We ran HSEsol on ordered K0.5Rb0.5SeO4F (space group P1) (biaxially strained by -1% in the (010) plane) and found that its calculated E_gap is 5.18 eV.
When Ti5Sn (space group Cmmm) is calculated with r²SCAN, the modulus of rigidity (Hill average) is 59.56 GPa, the E_VRH is 152.9 GPa, the Poisson's ratio (Hill) is 0.283, the longitudinal sound velocity v_l (polycrystalline) is 5.948 km s⁻¹, the transverse acoustic velocity v_T in polycrystalline form is 3.270 km s⁻¹ and the Debye temperature from elastic wave velocities is 415.7 K.